Simulation summary

Formula & Space group & Method & Result \\
\hline
tetragonal GdAu$_{2}$Ge$_{2}$ & I4/mmm, No. 139 & r2SCAN & volume 20.0 Å³/atom \\
O$_{6}$Pb$_{2}$SnZr & No. 160 & r²SCANh & calculated band gap 4.17 eV \\